First-principles data

Calculations on the initial uptake of MoCl5 after the inhibitor pyridine (100 Pa; a full layer wherever it stays) on bare TiN(100) vs. amorphous SiO2 (4.1 OH nm⁻²) (precursor at 10 Pa) with transition-state theory on r2SCAN+rVV10 (no better than guessing on published processes) (remark: this method missed its lab check on sticking probabilities; first steps on ideal surfaces, not a film's selectivity; one patch of a glass that a learned potential made; the slab has a lower form; this approach missed its lab check on selectivity; uptake on SiO2 may be too low; uptake on TiN(100) may be too high) yield a lg of the uptake rate on TiN(100) relative to that on SiO2, at 250 °C of 1.0 and a lg of the uptake rate on TiN(100) relative to that on SiO2, at 400 °C of 1.8.